{"formula": "ZrHfO₄", "sg": "Cmmm", "case": "Au incorporated on the Zr sublattice (AuZr)", "xc": "DFT (r2SCAN)", "remark": "the spin is unsure", "local moment on the Au atom (charge -2, in its PAW sphere) [μB]": 0.56}
{"formula": "gaseous Mo(NtBu)2H2⁻", "case": "doublet, anion of: bis(tert-butylimido)dihydridomolybdenum", "xc": "ωB97X-D3(BJ)", "Hirshfeld charge on the Mo atom [e]": 0.37, "Hirshfeld charge on each tert-butylimido ligand [e]": -0.48, "Hirshfeld charge on each lone H on the central Mo [e]": -0.21, "Hirshfeld spin population on the Mo atom": 0.91, "Hirshfeld spin population on each tert-butylimido ligand": 0.02, "Hirshfeld spin population on each lone H on the central Mo": 0.03}